Relaxed structures from a DFT study of interstitial Ge near the interface of HfO2/SiO2 on Si0.75Ge0.25(001) strained to Si

They can include metastable forms and reference structures, such as a clean host or a free molecule. Learned potentials proposed many of the starting structures, and made any amorphous part.

A periodic cell (Ge23H4Hf33O130Si100, charge +1, net moment 1 μB), relaxed in HSE06:
290
Lattice="10.8885 0 0 0 10.8885 0 1.0626 -0.3853 38.1647" pbc="T T T"
O 2.843 2.763 0.106
Si 4.042 3.865 0.203
O 8.3 8.15 0.154
Si 9.475 9.272 0.18
Si 1.59 1.752 0.316
Si 1.992 7.066 0.272
Si 4.063 9.397 0.26
Si 7.204 6.984 0.388
Si 7.498 1.813 0.472
Si 9.135 3.576 0.484
Ge 2.822 0.063 1.524
Si 0.232 8.134 1.481
Si 8.528 0.063 1.602
Si 5.68 2.802 1.588
Si 3.06 5.507 1.612
Ge 5.578 8.181 1.609
Ge 8.299 5.394 1.732
Ge 0.059 2.756 1.758
Si 4.288 1.404 2.888
Si 1.496 9.532 2.937
Ge 7.034 9.618 2.914
Ge 1.545 4.228 2.977
Si 9.807 6.792 2.954
Si 6.909 4.098 3.13
Si 4.337 6.788 3.08
Si 9.752 1.297 3.161
Si 5.617 0.058 4.279
Ge 2.934 2.756 4.323
Si 2.839 8.131 4.295
Ge 8.397 8.17 4.326
Si 8.331 2.711 4.414
Si 0.182 5.499 4.431
Si 0.242 10.842 4.447
Si 5.644 5.477 4.509
Si 4.26 9.504 5.595
Si 1.54 1.42 5.742
Si 6.951 1.344 5.753
Si 4.239 4.121 5.773
Si 9.711 4.095 5.775
Si 1.544 6.833 5.762
Si 7.051 6.83 5.809
Si 9.751 9.506 5.76
Ge 8.396 -0.007 7.141
Ge 5.601 2.759 7.149
Ge 2.862 0.055 7.198
Si 11.078 2.745 7.155
Ge 2.899 5.484 7.166
Si 8.4 5.47 7.171
Si 5.66 8.15 7.205
Ge 11.052 8.129 7.169
Si 5.41 10.655 7.354
Si 9.746 1.376 8.548
Si 1.521 4.118 8.549
Ge 7.005 4.126 8.566
Si 4.303 6.804 8.578
Si 9.737 6.763 8.607
Ge 1.516 9.508 8.609
Si 4.259 1.478 8.692
Si 7.118 9.466 8.653
Si 11.023 0.005 9.944
Si 5.702 0.018 9.972
Ge 8.358 2.695 9.97
Si 2.885 2.881 9.98
Si 11.095 5.435 9.969
Si 5.634 5.465 9.967
Si 8.453 8.109 10.027
Ge 2.964 8.161 9.99
Si 1.546 1.395 11.16
Si 9.701 4.108 11.306
Si 6.986 6.814 11.32
Si 4.374 9.553 11.308
Si 7.011 1.346 11.438
Si 4.315 4.14 11.408
Si 1.558 6.793 11.354
Si 9.716 9.549 11.409
Ge 2.97 0.114 12.523
Ge 11.047 2.652 12.572
Si 2.977 5.548 12.743
Ge 8.335 5.463 12.722
Si 11.112 8.174 12.716
Si 8.338 -0.032 12.833
Si 5.658 2.734 12.79
Ge 5.693 8.193 12.77
Ge 1.562 4.069 13.9
Si 1.665 9.592 13.89
Si 4.291 1.331 14.1
Si 9.768 1.309 14.092
Si 9.744 6.845 14.097
Si 6.981 4.098 14.185
Si 4.243 6.923 14.212
Ge 7.037 9.518 14.378
Si 2.638 2.5 15.249
Si 10.913 5.203 15.249
Si 0.552 0.165 15.311
Si 8.703 2.956 15.341
Si 3.27 8.777 15.378
Si 5.061 10.421 15.422
Si 5.84 5.756 15.471
Si 8.258 7.826 15.65
O 1.569 1.368 15.732
O 9.807 4.093 15.786
O 7.068 6.745 15.886
H 0.792 5.809 16.353
O 3.051 3.303 16.587
O 8.166 2.183 16.668
O 11.198 10.229 16.704
H 5.314 -0.026 16.822
O 2.481 8.646 16.832
O 5.111 5.409 16.878
O 8.908 8.07 17.131
Si 1.281 9.357 17.693
O 6.466 3.546 18.029
Si 2.581 3.379 18.136
Si 7.849 2.715 18.168
O 1.061 3.978 18.235
O 10.04 5.908 18.158
Si 5.31 4.644 18.284
Si 9.794 7.492 18.376
O 11.225 8.242 18.377
O 9.216 3.474 18.634
O 2.666 1.9 18.743
O 3.821 4.214 18.789
Si 10.495 4.487 18.817
O 1.966 10.266 18.833
O 7.438 1.504 19.124
O 5.947 5.563 19.448
Si 2.058 0.755 19.69
O 9.012 7.737 19.793
O 11.441 1.257 20.045
O 6.654 10.069 20.126
Si 7.519 0.539 20.408
O 10.707 4.722 20.383
O 9.115 0.256 20.583
O 2.922 0.574 21.029
Si 6.373 5.185 20.97
Si 10.375 1.024 21.211
O 7.811 4.526 21.241
Si 9.187 7.982 21.392
Hf 5.985 8.797 21.46
O 5.263 4.162 21.59
O 6.368 6.659 21.661
O 7.065 1.197 21.798
O 3.233 5.758 21.825
O 10.351 8.942 21.763
Hf 9.696 4.455 21.996
O 4.142 8.225 22.03
O 10.018 2.407 22.05
O 9.304 6.569 22.232
O 7.841 8.558 22.201
O 2.842 3.144 22.328
O 1.546 7.705 22.304
Si 3.873 4.369 22.353
O 11.023 0.272 22.491
Si 3.005 7.188 22.526
O 5.396 10.26 22.735
Hf 3.13 1.034 22.944
O 11.265 4.803 23.306
Hf 0.688 9.232 23.286
O 2.582 9.955 23.44
Hf 7.564 6.635 23.489
Hf 6.568 0.843 23.688
O 4.884 1.939 23.734
O 1.571 1.816 23.875
O 3.827 4.601 24.006
O 6.458 5.008 23.98
Hf 10.423 1.538 24.107
O 8.842 4.861 24.101
O 8.393 1.982 24.159
O 3.337 7.211 24.198
O 5.866 7.607 24.201
Hf 1.831 3.827 24.331
Hf 4.43 9.191 24.284
O 11.45 7.824 24.814
Hf 10.413 6.029 24.886
O 8.718 7.437 24.941
O 10.628 10.607 24.888
Hf 5.028 5.915 25.144
O 6.207 10.15 25.05
O 3.699 0.331 25.218
Hf 7.485 3.604 25.171
O 10.991 3.062 25.412
O 1.364 5.48 25.611
O 6.563 1.672 25.687
Hf 4.526 2.188 25.865
O 2.701 3.002 26.045
O 5.572 4.005 26.086
Hf 2.143 7.312 26.163
O 3.696 8.771 26.181
O 6.687 6.262 26.482
O 3.742 6.023 26.663
O 8.596 9.76 26.675
O 9.774 5.988 26.761
Hf 6.814 -0.254 26.911
Hf 8.288 7.575 26.938
Hf 10.514 10.422 26.94
O 1.444 0.768 27.01
O 1.267 9.114 27.025
O 7.973 3.746 27.066
Hf 3.006 10.467 27.062
O 9.917 1.45 27.193
Hf 0.923 2.705 27.309
O 4.678 0.891 27.502
O 6.496 8.81 27.715
Hf 6.497 4.911 28.049
O 1.926 6.892 28.219
O 9.963 7.924 28.174
O 7.249 1.128 28.338
O 10.374 3.903 28.356
Hf 8.86 2.489 28.529
O 2.228 3.776 28.472
O 4.894 3.669 28.619
Hf 3.364 5.46 28.641
O 8.012 6.164 28.7
Hf 9.944 5.848 28.894
O 5.203 6.386 28.999
O 2.758 9.706 29.022
O 10.608 10.319 29.021
Hf 0.82 8.502 29.123
Hf 5.582 1.872 29.348
O 0.909 1.857 29.513
Hf 5.759 8.322 29.541
O 7.283 3.454 29.561
O 5.389 10.467 29.796
O 3.72 1.495 30.054
Hf 2.346 2.957 30.349
O 11.051 6.928 30.266
O 9.252 1.859 30.422
O 2.882 5.096 30.528
O 7.371 8.206 30.527
Hf 10.88 0.474 30.731
Hf 3.596 10.352 30.669
O 9.529 4.633 30.908
O 4.402 8.468 31.049
O 0.895 9.347 31.033
O 5.846 2.476 31.395
Hf 7.917 3.224 31.544
O 1.936 0.832 31.755
O 1.055 3.673 31.814
Si 10.575 4.48 32.115
Si 7.705 8.399 32.091
O 3.501 3.375 32.211
O 7.067 4.907 32.238
Hf 11.15 7.847 32.277
O 9.871 0.084 32.43
O 2.389 7.2 32.412
O 9.162 7.837 32.358
O 7.455 9.941 32.477
Hf 2.506 5.174 32.598
Si 4.819 2.584 32.656
O 7.807 1.698 32.796
O 11.232 5.796 32.766
O 6.499 7.578 32.907
O 3.21 9.828 32.854
O 4.24 1.111 33.044
Si 8.403 0.236 33.074
Si 2.735 0.459 33.139
O 4.725 5.939 33.095
Hf 4.05 7.94 33.103
O 9.77 3.569 33.228
Si 6.371 5.929 33.237
O 5.419 3.3 33.996
O 11.19 8.693 34.081
O 1.913 0.769 34.458
O 2.43 5.183 34.568
O 8.258 0.051 34.701
O 7.181 5.833 34.655
Si 9.977 3.416 34.878
O 3.417 7.596 34.971
O 11.5 2.869 35.238
O 8.794 2.486 35.429
O 9.624 4.888 35.432
O 9.262 7.444 35.408
O 3.478 2.516 35.497
Si 5.101 2.775 35.513
Si 10.759 8.114 35.505
Si 1.946 1.942 35.578
Si 8.483 6.042 35.604
Si 2.44 6.435 35.577
Si 7.798 1.227 35.697
O 6.188 1.556 35.661
O 11.827 6.967 35.891
O 5.43 3.769 36.772
O 10.808 9.191 36.76
O 1.855 1.25 37.045
O 2.847 5.862 37.056
O 7.868 5.974 37.11
O 8.101 0.768 37.213
H 5.782 9.584 37.224
H 10.706 3.644 37.344
O 3.998 7.928 37.976

A periodic cell (Ge23H4Hf33O130Si100, charge +1, net moment 1 μB), relaxed in HSE06:
290
Lattice="10.8885 0 0 0 10.8885 0 1.0626 -0.3853 38.1647" pbc="T T T"
O 2.831 2.78 0.098
O 8.225 8.179 0.138
Si 4.014 3.901 0.184
Si 9.41 9.286 0.165
Si 1.579 1.766 0.308
Si 1.955 7.084 0.266
Si 4.037 9.409 0.259
Si 7.168 6.981 0.384
Si 7.473 1.828 0.473
Si 9.122 3.581 0.488
Si 0.168 8.146 1.437
Ge 2.8 0.076 1.524
Si 8.476 0.07 1.621
Si 5.662 2.854 1.562
Si 3.028 5.525 1.609
Ge 5.543 8.178 1.606
Ge 8.286 5.406 1.732
Ge 10.936 2.758 1.758
Si 4.247 1.481 2.855
Si 1.429 9.525 2.884
Ge 6.977 9.612 2.939
Ge 1.518 4.244 2.979
Si 9.782 6.816 2.954
Si 6.896 4.113 3.136
Si 4.322 6.787 3.081
Si 9.74 1.294 3.159
Si 5.587 0.159 4.238
Si 2.753 8.098 4.22
Ge 2.912 2.79 4.343
Ge 8.38 8.189 4.346
Si 0.238 -0.044 4.445
Si 8.337 2.72 4.411
Si 0.16 5.516 4.433
Si 5.635 5.49 4.523
Si 3.781 9.871 5.275
Si 1.523 1.432 5.754
Si 6.975 1.37 5.772
Si 4.256 4.121 5.791
Si 9.722 4.091 5.787
Si 1.534 6.831 5.774
Si 7.091 6.796 5.822
Si 9.754 9.515 5.771
Ge 5.433 10.303 6.941
Ge 8.415 -0.008 7.17
Si 2.833 0.139 7.176
Ge 5.614 2.746 7.158
Si 11.087 2.761 7.169
Ge 2.92 5.492 7.173
Si 8.43 5.455 7.188
Ge 11.06 8.139 7.181
Si 5.904 7.988 7.42
Si 4.316 1.368 8.604
Si 9.774 1.38 8.566
Si 1.573 4.098 8.565
Ge 7.014 4.122 8.57
Si 4.323 6.773 8.625
Si 9.762 6.764 8.627
Ge 1.571 9.541 8.553
Si 7.211 9.463 8.744
Si 11.073 -0.004 9.943
Si 2.973 2.801 9.937
Si 5.743 0.005 9.965
Ge 8.377 2.698 9.978
Si 5.656 5.439 10.007
Si 11.137 5.428 9.972
Ge 2.991 8.186 9.986
Si 8.518 8.115 10.096
Si 1.589 1.391 11.158
Si 9.733 4.106 11.309
Si 7.017 6.806 11.339
Si 4.415 9.557 11.319
Si 7.037 1.33 11.435
Si 4.344 4.089 11.414
Si 1.597 6.795 11.351
Si 9.797 9.537 11.445
Ge 3.004 0.107 12.535
Ge 11.08 2.642 12.567
Si 3.016 5.53 12.73
Ge 8.37 5.453 12.734
Si 11.173 8.159 12.749
Si 8.376 -0.042 12.83
Si 5.694 2.707 12.807
Ge 5.717 8.182 12.782
Ge 1.591 4.064 13.893
Si 1.717 9.583 13.912
Si 4.324 1.313 14.122
Si 9.801 1.3 14.092
Si 9.781 6.833 14.111
Si 7.018 4.081 14.193
Si 4.272 6.904 14.215
Ge 7.071 9.509 14.378
Si 0.584 0.155 15.314
Si 2.664 2.495 15.251
Si 8.739 2.943 15.348
Si 10.948 5.189 15.259
Si 3.312 8.759 15.398
Si 5.101 10.405 15.441
Si 5.871 5.742 15.471
O 1.589 1.368 15.735
Si 8.286 7.816 15.652
O 9.846 4.077 15.798
O 7.098 6.732 15.886
H 0.833 5.789 16.362
O 3.064 3.306 16.588
O 8.196 2.17 16.674
O 11.228 10.22 16.708
H 5.361 -0.045 16.84
O 2.511 8.632 16.849
O 5.133 5.402 16.876
O 8.928 8.069 17.135
Si 1.306 9.346 17.7
O 6.485 3.539 18.022
Si 2.597 3.374 18.138
Si 7.867 2.707 18.169
O 1.077 3.974 18.247
O 10.057 5.902 18.158
Si 5.327 4.635 18.281
Si 9.813 7.487 18.379
O 11.246 8.234 18.383
O 9.23 3.47 18.642
O 2.679 1.893 18.742
O 3.84 4.206 18.79
Si 10.51 4.483 18.821
O 1.984 10.258 18.842
O 7.449 1.5 19.126
O 5.962 5.553 19.447
Si 2.069 0.751 19.691
O 9.027 7.731 19.794
O 0.563 1.253 20.043
O 6.662 10.066 20.126
Si 7.528 0.535 20.409
O 10.715 4.723 20.387
O 9.124 0.252 20.585
O 2.931 0.575 21.033
Si 6.375 5.18 20.972
Si 10.384 1.022 21.209
O 7.812 4.523 21.251
Si 9.191 7.979 21.393
Hf 5.986 8.794 21.457
O 5.262 4.159 21.591
O 6.365 6.655 21.661
O 7.072 1.193 21.798
O 3.234 5.757 21.826
O 10.348 8.944 21.77
O 10.023 2.405 22.048
Hf 9.699 4.454 21.997
O 4.142 8.224 22.032
O 9.307 6.567 22.235
O 7.842 8.551 22.197
O 2.839 3.145 22.329
O 1.546 7.705 22.304
Si 3.871 4.367 22.353
O 11.034 0.273 22.49
Si 3.005 7.187 22.526
O 5.401 10.256 22.733
Hf 3.127 1.034 22.947
O 11.265 4.804 23.308
Hf 0.69 9.232 23.287
O 2.584 9.954 23.441
Hf 7.563 6.632 23.487
Hf 6.567 0.843 23.686
O 4.884 1.939 23.732
O 1.57 1.819 23.879
O 3.826 4.599 24.006
O 6.455 5.006 23.982
Hf 10.422 1.539 24.104
O 8.841 4.86 24.102
O 8.392 1.983 24.158
O 3.336 7.209 24.198
O 5.866 7.606 24.2
Hf 1.83 3.829 24.333
Hf 4.43 9.189 24.281
O 11.448 7.824 24.814
Hf 10.411 6.03 24.886
O 8.714 7.437 24.939
O 10.624 10.607 24.886
Hf 5.025 5.916 25.144
O 6.202 10.151 25.05
O 3.695 0.336 25.217
Hf 7.484 3.604 25.17
O 10.987 3.063 25.411
O 1.36 5.481 25.614
O 6.561 1.672 25.687
Hf 4.523 2.191 25.863
O 2.698 3.004 26.048
O 5.57 4.006 26.088
Hf 2.14 7.314 26.163
O 3.692 8.774 26.179
O 6.68 6.265 26.482
O 3.739 6.024 26.663
O 8.591 9.761 26.673
O 9.768 5.989 26.76
Hf 6.81 -0.252 26.91
Hf 8.282 7.576 26.936
Hf 10.509 10.423 26.939
O 1.437 0.77 27.009
O 1.262 9.117 27.023
O 7.968 3.749 27.066
Hf 3.001 10.47 27.059
O 9.909 1.451 27.192
Hf 0.916 2.707 27.307
O 4.672 0.895 27.501
O 6.489 8.814 27.714
Hf 6.49 4.913 28.048
O 1.922 6.894 28.219
O 9.957 7.926 28.172
O 7.241 1.13 28.339
O 10.367 3.905 28.355
Hf 8.853 2.491 28.529
O 2.219 3.777 28.473
O 4.885 3.673 28.618
Hf 3.358 5.46 28.641
O 8.005 6.166 28.699
Hf 9.937 5.85 28.892
O 5.196 6.388 29
O 2.75 9.71 29.02
O 10.6 10.321 29.019
Hf 0.813 8.504 29.121
Hf 5.572 1.874 29.345
O 0.897 1.858 29.513
Hf 5.748 8.325 29.538
O 7.273 3.455 29.558
O 5.379 10.471 29.795
O 3.709 1.499 30.053
Hf 2.332 2.959 30.349
O 11.043 6.93 30.264
O 9.241 1.862 30.423
O 2.87 5.099 30.528
O 7.358 8.21 30.526
Hf 10.867 0.476 30.73
Hf 3.586 10.357 30.666
O 9.516 4.636 30.904
O 4.391 8.472 31.047
O 0.883 9.35 31.031
O 5.833 2.479 31.391
Hf 7.904 3.226 31.541
O 1.924 0.836 31.753
O 1.041 3.676 31.813
Si 10.561 4.483 32.112
Si 7.69 8.399 32.09
O 3.485 3.376 32.211
O 7.051 4.91 32.232
Hf 11.135 7.849 32.272
O 9.856 0.086 32.43
O 2.374 7.204 32.409
O 9.147 7.836 32.355
O 7.44 9.941 32.48
Hf 2.492 5.178 32.596
Si 4.805 2.586 32.651
O 7.792 1.7 32.794
O 11.216 5.799 32.763
O 6.483 7.578 32.904
O 3.196 9.831 32.852
O 4.228 1.113 33.042
Si 8.388 0.238 33.074
Si 2.723 0.462 33.136
O 4.707 5.94 33.094
Hf 4.036 7.944 33.098
O 9.754 3.573 33.224
Si 6.354 5.929 33.232
O 5.407 3.304 33.988
O 11.168 8.697 34.076
O 1.899 0.772 34.456
O 2.405 5.196 34.567
O 8.238 0.057 34.702
O 7.163 5.829 34.651
Si 9.962 3.42 34.873
O 3.4 7.606 34.968
O 11.485 2.875 35.231
O 8.78 2.49 35.427
O 9.611 4.891 35.43
O 9.24 7.442 35.404
O 3.462 2.525 35.488
Si 5.084 2.787 35.505
Si 10.732 8.123 35.5
Si 1.931 1.949 35.571
Si 8.463 6.039 35.6
Si 2.42 6.449 35.575
Si 7.782 1.235 35.698
O 6.173 1.572 35.668
O 11.811 6.991 35.901
O 10.754 9.21 36.749
O 5.401 3.797 36.754
O 1.84 1.262 37.04
O 2.833 5.872 37.051
O 7.844 5.962 37.106
O 8.088 0.776 37.214
H 5.761 9.589 37.221
H 10.688 3.642 37.343
O 3.959 7.951 37.98

A periodic cell (Ge23H4Hf33O130Si100), relaxed in HSE06:
290
Lattice="10.8885 0 0 0 10.8885 0 1.0626 -0.3853 38.1647" pbc="T T T"
O 2.825 2.795 0.059
O 8.204 8.181 0.108
Si 3.995 3.934 0.174
Si 9.382 9.296 0.172
Si 1.581 1.775 0.309
Si 1.934 7.1 0.281
Si 4.028 9.408 0.268
Si 7.156 6.982 0.396
Si 7.46 1.844 0.482
Si 9.12 3.588 0.497
Si 0.146 8.167 1.438
Ge 2.801 0.087 1.526
Si 5.651 2.905 1.531
Si 8.447 0.076 1.632
Si 3.006 5.535 1.619
Ge 5.53 8.175 1.618
Ge 8.287 5.413 1.744
Ge 10.932 2.757 1.764
Si 4.262 1.522 2.819
Si 1.425 9.521 2.882
Ge 1.505 4.246 2.993
Si 9.776 6.83 2.969
Ge 6.95 9.62 2.959
Si 6.894 4.112 3.143
Si 4.308 6.787 3.095
Si 9.726 1.294 3.166
Si 5.556 0.205 4.21
Si 2.761 8.12 4.232
Ge 2.909 2.785 4.338
Si 0.237 -0.043 4.443
Si 8.311 2.699 4.434
Si 0.152 5.521 4.445
Ge 8.364 8.194 4.362
Si 5.631 5.488 4.53
Si 3.683 10.008 5.164
Si 6.948 1.32 5.787
Si 1.508 1.442 5.758
Si 4.258 4.107 5.793
Si 9.706 4.091 5.789
Si 1.546 6.833 5.771
Si 7.083 6.787 5.839
Si 9.754 9.52 5.777
Ge 5.298 10.089 6.83
Ge 8.398 -0.026 7.179
Si 2.822 0.161 7.162
Ge 5.616 2.721 7.155
Si 11.073 2.77 7.163
Ge 2.927 5.484 7.175
Si 8.429 5.454 7.195
Ge 11.064 8.132 7.178
Si 5.964 7.926 7.503
Ge 1.589 9.535 8.538
Si 4.342 1.318 8.58
Si 9.781 1.36 8.556
Si 1.585 4.08 8.564
Ge 7.015 4.101 8.566
Si 4.337 6.736 8.647
Si 9.77 6.76 8.633
Si 7.231 9.444 8.752
Si 5.767 -0.016 9.946
Si 11.093 -0.016 9.938
Si 3.007 2.772 9.917
Ge 8.387 2.676 9.973
Si 5.669 5.41 10.024
Si 11.152 5.418 9.969
Ge 3.004 8.174 9.979
Si 8.548 8.128 10.108
Si 1.611 1.381 11.15
Si 9.744 4.091 11.3
Si 7.041 6.799 11.331
Si 4.433 9.549 11.309
Si 7.047 1.306 11.431
Si 4.357 4.058 11.421
Si 1.614 6.785 11.35
Si 9.834 9.527 11.459
Ge 3.021 0.093 12.532
Ge 11.096 2.63 12.557
Ge 8.386 5.442 12.729
Si 3.032 5.513 12.727
Si 8.398 -0.053 12.829
Si 5.712 2.683 12.811
Si 11.202 8.147 12.761
Ge 5.731 8.169 12.772
Ge 1.605 4.049 13.891
Si 1.743 9.571 13.922
Si 4.341 1.296 14.126
Si 9.821 1.292 14.091
Si 9.798 6.819 14.11
Si 7.036 4.069 14.188
Si 4.288 6.893 14.211
Ge 7.087 9.495 14.369
Si 2.679 2.48 15.247
Si 0.604 0.147 15.313
Si 8.758 2.936 15.345
Si 10.962 5.175 15.256
Si 3.335 8.747 15.405
Si 5.123 10.389 15.445
Si 5.89 5.732 15.462
Si 8.297 7.804 15.644
O 1.606 1.358 15.754
O 9.862 4.066 15.818
O 7.114 6.717 15.904
H 0.845 5.775 16.364
O 3.078 3.294 16.591
O 8.211 2.167 16.679
O 11.243 10.214 16.715
H 5.385 -0.064 16.846
O 5.147 5.39 16.872
O 2.532 8.623 16.864
O 8.939 8.063 17.136
Si 1.321 9.338 17.698
O 6.499 3.536 18.043
Si 2.61 3.368 18.133
Si 7.881 2.703 18.167
O 10.067 5.899 18.171
O 1.091 3.967 18.259
Si 5.336 4.631 18.275
Si 9.824 7.486 18.373
O 11.258 8.23 18.393
O 9.241 3.463 18.66
O 2.69 1.891 18.754
O 3.851 4.199 18.793
Si 10.522 4.478 18.821
O 1.989 10.25 18.854
O 7.463 1.498 19.132
O 5.962 5.554 19.45
Si 2.074 0.745 19.69
O 9.038 7.731 19.797
O 0.567 1.25 20.048
O 6.666 10.066 20.133
Si 7.533 0.535 20.412
O 10.723 4.718 20.392
O 9.127 0.247 20.603
O 2.929 0.574 21.04
Si 6.371 5.179 20.971
Si 10.39 1.021 21.213
O 7.81 4.527 21.263
Si 9.193 7.977 21.392
Hf 5.987 8.791 21.455
O 5.26 4.159 21.597
O 6.358 6.653 21.665
O 7.071 1.194 21.801
O 3.231 5.759 21.83
O 10.342 8.946 21.786
Hf 9.702 4.454 21.992
O 4.141 8.227 22.039
O 10.026 2.403 22.055
O 9.311 6.566 22.24
O 7.84 8.545 22.196
O 2.834 3.147 22.335
O 1.544 7.707 22.309
Si 3.869 4.369 22.355
O 11.044 0.276 22.495
Si 3.003 7.19 22.529
O 5.407 10.252 22.736
Hf 3.122 1.036 22.949
O 11.262 4.805 23.313
Hf 0.689 9.235 23.294
O 2.585 9.955 23.448
Hf 7.562 6.629 23.484
Hf 6.565 0.843 23.686
O 4.881 1.938 23.732
O 1.568 1.822 23.888
O 3.823 4.6 24.009
O 6.453 5.006 23.985
Hf 10.421 1.542 24.107
O 8.838 4.861 24.108
O 8.39 1.983 24.162
O 3.334 7.21 24.202
O 5.865 7.605 24.203
Hf 1.827 3.831 24.338
Hf 4.431 9.189 24.282
O 11.446 7.827 24.82
Hf 10.407 6.033 24.888
O 8.709 7.438 24.94
O 10.619 10.609 24.89
Hf 5.024 5.918 25.147
O 6.198 10.153 25.054
O 3.691 0.339 25.222
Hf 7.482 3.606 25.172
O 10.983 3.065 25.416
O 1.357 5.484 25.618
O 6.558 1.675 25.688
Hf 4.52 2.192 25.864
O 2.696 3.006 26.053
O 5.567 4.008 26.089
Hf 2.139 7.316 26.168
O 3.689 8.777 26.181
O 6.676 6.269 26.484
O 3.736 6.026 26.665
O 8.586 9.765 26.676
O 9.765 5.995 26.763
Hf 6.805 -0.246 26.914
Hf 8.278 7.579 26.938
Hf 10.504 10.426 26.943
O 1.433 0.772 27.009
O 1.259 9.12 27.027
O 7.965 3.755 27.067
Hf 2.996 10.472 27.063
O 9.904 1.454 27.195
Hf 0.912 2.709 27.314
O 4.67 0.897 27.502
O 6.482 8.82 27.716
Hf 6.487 4.917 28.05
O 1.924 6.902 28.223
O 9.953 7.933 28.173
O 7.238 1.137 28.341
O 10.363 3.911 28.354
Hf 8.849 2.496 28.533
O 2.214 3.783 28.474
O 4.881 3.68 28.617
Hf 3.355 5.464 28.646
O 8.001 6.174 28.698
Hf 9.932 5.854 28.899
O 5.193 6.393 29.002
O 2.745 9.719 29.026
O 10.595 10.327 29.022
Hf 11.696 8.508 29.128
Hf 5.568 1.88 29.349
O 0.89 1.863 29.508
Hf 5.739 8.331 29.541
O 7.271 3.463 29.558
O 5.378 10.483 29.799
O 3.701 1.507 30.046
O 11.041 6.932 30.262
O 9.24 1.872 30.423
Hf 2.323 2.965 30.352
O 2.866 5.101 30.529
O 7.349 8.213 30.525
Hf 10.861 0.481 30.735
Hf 3.585 10.367 30.673
O 9.51 4.65 30.895
O 4.383 8.481 31.046
O 0.867 9.354 31.035
O 5.821 2.494 31.385
Hf 7.897 3.238 31.547
O 1.914 0.843 31.748
O 1.029 3.682 31.809
Si 10.55 4.492 32.109
Si 7.682 8.401 32.091
O 3.471 3.378 32.211
O 7.04 4.922 32.226
O 9.139 7.834 32.345
Hf 11.127 7.857 32.286
O 9.843 0.096 32.429
O 2.365 7.208 32.406
O 7.434 9.943 32.475
Si 4.795 2.591 32.649
Hf 2.483 5.183 32.606
O 7.774 1.701 32.776
O 11.208 5.805 32.762
O 3.181 9.835 32.847
O 6.473 7.583 32.904
O 4.221 1.11 33.018
Si 8.374 0.244 33.076
Si 2.711 0.468 33.136
O 4.696 5.946 33.091
Hf 4.024 7.949 33.108
O 9.732 3.581 33.211
Si 6.344 5.934 33.237
O 5.4 3.308 33.979
O 11.143 8.712 34.075
O 1.886 0.777 34.449
O 2.397 5.21 34.567
O 8.213 0.069 34.698
O 7.15 5.832 34.65
Si 9.947 3.428 34.87
O 3.384 7.614 34.963
O 11.472 2.88 35.208
O 8.759 2.5 35.404
O 9.6 4.902 35.412
O 9.22 7.449 35.389
O 3.446 2.534 35.454
Si 5.067 2.805 35.506
Si 10.707 8.137 35.506
Si 1.918 1.956 35.57
Si 8.45 6.045 35.609
Si 2.402 6.459 35.587
Si 7.765 1.246 35.706
O 6.157 1.588 35.667
O 11.789 6.998 35.878
O 5.372 3.833 36.731
O 10.733 9.22 36.746
O 1.833 1.275 37.033
O 2.808 5.887 37.056
O 7.837 5.958 37.109
O 8.086 0.79 37.211
H 5.762 9.568 37.224
H 10.674 3.645 37.343
O 3.947 7.954 37.973
